Calculated properties

## GaAl2P3 (gallium aluminum phosphide) (Immm)
r²SCAN results
Debye temperature from elastic constants: 447.4 K

## TiNiGe (titanium nickel germanide) (P-62m)
HSE results
Debye temperature from elastic constants: 476.3 K